| compound | space group | case | functional | remark | ⁴⁵Sc principal hyperfine coupling constant (smallest in magnitude) [MHz] | ⁴⁵Sc A-tensor principal component of intermediate magnitude [MHz] | scandium-45 principal hyperfine parameter of greatest magnitude [MHz] | core contribution to the ⁴⁵Sc Fermi contact term [MHz] |
|---|---|---|---|---|---|---|---|---|
| 4H-SiC | - | (C_Si + Sc_Si) complex, 4H polytype, charge 0, spin 1/2, on the hexagonal site of Si and the quasi-cubic site of Si, about Cs symmetry, nucleus: Sc with 4 C at 2.10 to 2.23 Å, part of the defect, 3.0 Å from the atom with the most spin | DFT-HSE06 | transition-metal guests' couplings missed their lab check | 0.49 | 2.40 | 6.09 | -0.80 |
| ordered Hf0.5Zr0.5O2 | Pc, No. 7 | (C_O + Sc_Hf) complex, polar orthorhombic phase, Hf and Zr in alternate (001) planes, charge +2, spin 1/2, on the O site with 1 Hf and 2 Zr at a mean 2.11 Å, about C1 symmetry, nucleus: Sc with 6 O at 2.04 to 2.17 Å and 1 C at 2.26 Å, part of the defect, 2.26 Å from the atom with the most spin | DFT-HSE06 | transition-metal guests' couplings missed their lab check | 0.44 | -5.79 | 37.2 | -11.9 |
| wurtzite AlN | - | (Ca_Al + Sc_Al) complex, charge 0, spin 1/2, about C1 symmetry, nucleus: Sc with 5 N at 2.01 to 2.88 Å, part of the defect, 4.0 Å from the atom with the most spin | DFT-HSE06 | transition-metal guests' couplings missed their lab check | -0.02 | -0.76 | -0.97 | -0.07 |